First-principles data

- B7N2P4As in R3m, #160: PBEsol formation energy -0.21 eV/atom
- CuLa2Ba in P4mm, #99, keeping the BaLa2Ag lattice: HSE06 theoretical band gap 0.00 eV
- Cd3PBr2Cl in Pm, #6: r2SCAN bulk modulus 17 GPa
- Ta2W4Mo in R-3m, +1.6% uniaxial strain along [0001], other dimensions held: r2SCAN lowest optical phonon at the zone centre (negative if imaginary) 129.8 cm⁻¹